DFT results

Compound  System  Theory  Remark  Result
180° domain wall on the (110) plane of Pca2_1 Hf0.75Zr0.25O2  with the tetragonal pattern reversed and the polar layers in register, cations ordered with one Zr in each 12-atom cell  r²SCAN+rVV10  not checked against measurements  calculated band gap (of a single domain, on the supercell's k-mesh) 4.71 eV; calculated band gap (with the walls, on the supercell's k-mesh) 4.73 eV; valence band edge relative to a single domain's -0.02 eV; conduction band edge relative to a single domain's 0.00 eV
planar-constrained hexagonal h-AlN with 8.33% of the cations replaced by Zn and 8.33% by Ti  in-plane lattice fixed to that of wurtzite (0001) at +1% biaxial strain, one Al40Zn4Ti4N48 special quasirandom structure  HSE06 on r²SCAN+rVV10 geometries  this method missed its lab check  calculated band gap (counting any defect levels) 2.33 eV
Ruddlesden-Popper Sr5Ti4O13 with 2 Sr replaced by Ba per 2 formula units  most stable configuration found, cell and ions fully relaxed, Cm symmetry  HSE06 on r²SCAN+rVV10 geometries  not checked against measurements  calculated band gap 3.23 eV
TiO2 (anatase, 16 f.u.) with Bi on 1 of the Ti sites and F on 1 of the O sites  lowest-energy configuration found, zero stress, space group P1  r²SCAN+rVV10  not checked against measurements; functionals give different space groups  calculated band gap 1.71 eV
α-In2Se3-type AlGaTe3 QL, atomic order Te-Al-Te-Ga-Te (bottom first)  relaxed from a polar starting structure with the fourfold-coordinated metal at the bottom and the sixfold-coordinated one on top  PBEsol with spin-orbit coupling  not checked against measurements; rough, as the gap is nearly or fully closed; the polar form is unstable; another form is lower than the polar one  calculated band gap 0.08 eV
polar orthorhombic (Pca21) ZrO2 with Sc on 12.5% of the cation sites and Mo on 6.25% of the cation sites  stress-free, one quasi-random Zr26Sc4Mo2O64 cell  r2SCAN  not checked against measurements  calculated band gap (counting any defect levels) 2.15 eV
Y-doped layered hexagonal AlN (33.3% of cation sites, layers held flat)  in-plane lattice fixed to that of wurtzite (0001) at 0% biaxial strain, one Al32Y16N48 special quasirandom structure  r²SCAN+rVV10  the same calculation in HSE06 missed its lab check  calculated band gap (counting any defect levels) 2.09 eV
indium-doped wurtzite ZnO (8.33% of the cation sites) with 4.17% compensating cation vacancies  zero stress, one Zn42In4O48 special quasirandom structure (SQS)  PBEsol  the same calculation in HSE06 missed its lab check  calculated band gap (counting any defect levels) 0.56 eV
zinc blende ZnO co-doped with 16.7% Na and 16.7% B on the cation sites  zero stress, one Zn32Na8B8O48 special quasirandom structure (SQS)  HSE06 on r²SCAN+rVV10 geometries  this method missed its lab check  calculated band gap (counting any defect levels) 2.57 eV
polar orthorhombic (Pca21) HfO2 with Al on 12.5% of the cation sites and compensating vacancies on 3.12% of the O sites  clamped to the polar phase's (111) plane at 0% biaxial strain, in its own lowest orientation, one quasi-random Hf28Al4O62 cell  PBEsol  not checked against measurements  calculated band gap (counting any defect levels) 3.87 eV
cation-anion co-doped HfO2 (Gd on 6.25% of metal sites, F on 3.12% of anion sites) in the antipolar orthorhombic Pbca phase  zero stress, one Hf30Gd2O62F2 special quasirandom structure (SQS)  HSE06 on r²SCAN+rVV10 geometries  not checked against measurements; 4f levels left out  calculated band gap (counting any defect levels) 6.01 eV
t-phase ZrO2 (space group P42/nmc) with 3.12 cation% La and 3.12 cation% V  zero stress, one Zr30LaVO64 special quasirandom structure (SQS)  LDA  not checked against measurements  calculated band gap (counting any defect levels) 2.60 eV
vacancy-compensated Ca-doped ZrO2 in the antipolar Pbca structure, 6.25% Ca on cation sites, 3.12% V_O on O sites  polar-phase (111) in-plane lattice, ε_∥ = 0%, this phase in its lowest-energy epitaxial orientation, single quasirandom Zr30Ca2O62 supercell  r2SCAN  not checked against measurements  calculated band gap (counting any defect levels) 4.03 eV
polar orthorhombic (Pca21) ZrO2 with Sc on 3.12% of the cation sites and V on 3.12% of the cation sites  stress-free, one quasi-random Zr30ScVO64 cell, uniform polarization reversal through the tetragonal structure  HSE06 on r²SCAN+rVV10 geometries  -  calculated band gap (at the transition state) 3.61 eV
Ca,Mo co-doped antipolar orthorhombic Pbca HfO2 with 3.12% Ca and 3.12% Mo on the cation sites  zero stress, one Hf30CaMoO64 special quasirandom structure (SQS)  PBEsol  not checked against measurements  calculated band gap (counting any defect levels) 1.83 eV
monoclinic (P21/c) HfO2 with Y on 9.38% of the cation sites and V on 9.38% of the cation sites  stress-free, one quasi-random Hf26Y3V3O64 cell  HSE06 on r²SCAN+rVV10 geometries  not checked against measurements  calculated band gap (counting any defect levels) 3.28 eV